Computed values

r2SCAN+U run on sodium iron double molybdate [C2/c] finished: electron effective mass along a = 2.0 m_e, electron mass parallel to the b-axis = 6.2 m_e
r2SCAN run on AgW₃O₉F [Cc] finished: electron mass 6° off the a-axis = 2.7 m_e, electron mass parallel to the b-axis = 3.7 m_e, me* (6° from c*) = 18 m_e